Calculated properties

[WC] Ba2MgSe3 in Immm: calculated band gap = 1.85 eV